First-principles data

We ran rev-vdW-DF2 on Mo3Te3S [R-3] and found that its volume is 23.9 Å³/atom.

We ran DFT (r2SCAN) on Ti39N41 [P-3m1] and found that its volume is 9.5 Å³/atom.